Computed values

According to revPBE+D3(BJ), a neutral Ga-on-Se antisite in a sheet of GaSe (36-atom cell) (remark: doubtful) has a net spin moment of the cell of 0.998 μB.
At the AM05 level, the neutral point defect Va_W in WMoO6 in P4mm (32-atom supercell) (remark: doubtful: the moment doesn't fit the electron count, so bands are partly filled on this k-mesh) shows a net spin moment of the cell of 4.115 μB and a largest spin moment on one atom of 1.504 μB.
According to r2SCAN, the point defect P_O (site 2 of 2) in monoclinic Li2MnO3 (1 out of 18) has a net spin moment of the cell of 1 μB and a largest spin moment on one atom of 2.525 μB.
According to PBE, N substituting for O (site 2 of 2) in ZnSnO3 in R32 (1 in 24) has a net spin moment of the cell of 0.999 μB.
According to BLYP+D3, the neutral point defect N_i in Ge3Si3N8 in Imm2 (28-atom supercell) (remark: doubtful) has a net spin moment of the cell of 0.500 μB and a largest spin moment on one atom of 0.282 μB.
At the LDA level, a neutral F interstitial in InAlO3 in P63/mmc (30-atom cell) (remark: doubtful) shows a net spin moment of the cell of 0.217 μB and a largest spin moment on one atom of 0.075 μB.
At the r2SCAN level, a neutral Al-on-V antisite in V2AlO4 in I41/amd (28-atom cell) shows a net spin moment of the cell of 2.029 μB and a largest spin moment on one atom of 2.008 μB.
At the r2SCAN level, Pb substituting for Ga (site 1 of 2) in Ga2AlN3 in P63mc (1 in 12) shows a net spin moment of the cell of 1 μB and a largest spin moment on one atom of 0.212 μB.
At the LAK level, the point defect P_O (next to 2 Al and 2 Lu) in LuAlO3 in R32 (doped with 4.17% phosphorus) shows a net spin moment of the cell of 1 μB and a largest spin moment on one atom of 0.285 μB.
At the rVV10 level, a neutral C vacancy (next to 3 Si) in GeSiC2 in P-6m2 (36-atom cell) (remark: doubtful) shows a net spin moment of the cell of 0.222 μB and a largest spin moment on one atom of 0.011 μB.
At the WC level, the point defect Mn_Cu in chalcopyrite CuGaSe2 (1-in-8 doping, with -1.6% equibiaxial strain parallel to (001)) (remark: doubtful: the moment doesn't fit the electron count, so bands are partly filled on this k-mesh) shows a net spin moment of the cell of 4.187 μB and a largest spin moment on one atom of 4.078 μB.
At the PBE+D3(BJ) level, the point defect Ag_Ca in Na2CaOF2 in P4/mmm (biaxially strained by +1% in the ordered crystal's own (001) plane, 1 out of 4) (remark: doubtful) shows a net spin moment of the cell of 0.999 μB.